Formula & Symmetry & Case & Functional & Remark & Result \\
\hline
RbAuF6 & R-3 & neutral F interstitial, 24-atom cell & PBEsol+D3(BJ) & - & total spin moment per cell 1 μB; maximum local spin moment 0.670 μB \\
CdIn2O4 & I41/amd & substitutional molybdenum on the cadmium site, substitution level 1/4 & r2SCAN & doubtful: the moment doesn't fit the electron count, so bands are partly filled on this k-mesh & total spin moment per cell 2.333 μB; maximum local spin moment 1.287 μB \\
ZrSHBr & - & neutral sulfur on the bromine site in a sheet, 48 atoms per supercell & r2SCAN+rVV10 & - & total spin moment per cell 1 μB; maximum local spin moment 0.063 μB \\
ZrTi2Fe3 & P4/mmm & substitutional cobalt on the iron site (next to 6 Fe, 4 Ti and 4 Zr), substitution level 1/12 & BEEF-vdW & doubtful & total spin moment per cell 1.179 μB \\
Ga7Te10 & R32 & substitutional zirconium on the gallium site (site 1 of 3), substitution level 1/14 & LAK & - & total spin moment per cell 1 μB; maximum local spin moment 0.529 μB \\
CuBS2 & I-42d & substitutional titanium on the copper site, substitution level 1/10 & vdW-DF-C09 & - & total spin moment per cell 2.926 μB; maximum local spin moment 1.775 μB \\
Cs8SeCl5Br2 & P2/m & well-separated dopants & LDA & - & total spin moment per cell 2 μB; maximum local spin moment 0.839 μB \\
Ag2Al2STe3 & C2 & substitutional antimony on the sulfur site, substitution level 1/6 & PBEsol & doubtful & total spin moment per cell 0.499 μB; maximum local spin moment 0.094 μB \\
CaB2S4 & Cc & neutral vacancy on the calcium sublattice, 42 atoms per supercell & LDA & - & total spin moment per cell 0.000 μB; maximum local spin moment 0.000 μB \\
PdSnSe3 & C2/m & substitutional gallium on the palladium site, substitution level 1/6 & r2SCAN+rVV10 & - & total spin moment per cell 1 μB; maximum local spin moment 0.200 μB \\
tetragonal PbTiO3 & - & substitutional gallium on the lead site, doped with 25% gallium & LDA+U & - & total spin moment per cell 0.985 μB; maximum local spin moment 0.495 μB \\
cation-ordered rock-salt Li3NbO4 & - & substitutional lead on the lithium site, substitution level 1/12 & TASK & - & total spin moment per cell 0.999 μB; maximum local spin moment 0.451 μB \\
CsFeF4 & P4/nmm & neutral Cs vacancy (site 1 of 2), 24-atom cell & BLYP & not the ground state & total spin moment per cell 19 μB; maximum local spin moment 3.956 μB \\
tetragonal AgGaS2 & - & substitutional titanium on the silver site, substitution level 1/8 & r2SCAN & doubtful: the moment doesn't fit the electron count, so bands are partly filled on this k-mesh & total spin moment per cell 2.198 μB; maximum local spin moment 1.545 μB \\
Bi2Sb2S3Te3 & - & neutral Bi vacancy in a sheet, 20-atom cell & HSE12 & doubtful & total spin moment per cell 0.486 μB; maximum local spin moment 0.044 μB \\
In3GaAl4N8 & P3m1 & neutral interstitial lithium atom, 48 atoms per supercell & r2SCAN+rVV10 & doubtful & total spin moment per cell 0.125 μB; maximum local spin moment 0.009 μB \\